1. WNb2ZrO10 (P1, no. 1): DFT (r2SCAN) G 36 GPa, Young's modulus 98 GPa
2. Ni3Mg2Ge (P63/mmc, no. 194), spin-orbit: if heavy: phonons alone in r2SCAN, at 300 K ρph(300 K) from r2SCAN with any SOC correction 13.47 μΩ cm, electronic mean free path ℓ at T = 300 K from r²SCAN, with any spin–orbit coupling correction included 15.5 nm
3. NiAl2O4 (Imma): r2SCAN+U G 119 GPa, Young's modulus 304 GPa
4. WAsS (R-3m, no. 166), temperature: 300: r2SCAN+rVV10 isotopically pure average lattice thermal conductivity at 300 K (r2SCAN, BTE) 35.78 W m⁻¹ K⁻¹, Γ_4ph/Γ_total of heat-carrying phonons at 300 K (r2SCAN, BTE) 3.7 %, phonon mean free path at which the normalized cumulative κL reaches 0.5 (BTE with r2SCAN, T = 300 K) 166.4 nm
5. ZnMg2As2 (I41/acd, no. 142): r2SCAN+rVV10 magnetic moment per atom 0.00 μB/atom
6. IrRh6RuV (Fmm2, no. 42): DFT (r2SCAN) magnetic moment per atom 0.00 μB/atom
7. TcKO3 (Pm-3m, no. 221): r2SCAN+rVV10 K0 206 GPa
8. FePS3 (C2/m): hybrid DFT (HSE06) calculated band gap 2.78 eV
9. Li2CaO (P4/nmm): DFT (r2SCAN) r2SCAN resistivity of a square wire of width 8 nm at 300 K 27.3 μΩ cm
10. LiSiSe (P-3m1, no. 164): an independent-particle absorption spectrum (r2SCAN, shifted to HSE06's gap) calculated absorption onset relative to the band gap 0.04 eV, birefringence (λ = 589 nm) 0.052, index of refraction at 589 nm 2.95
11. CaRb6F8 (Fm-3m, no. 225): DFT (r2SCAN) volume 23.0 Å^3/atom
12. (331)-oriented Hg2PoSe surface (Cmmm, no. 65): r2SCAN+rVV10 surface energy per unit area 0.17 J/m²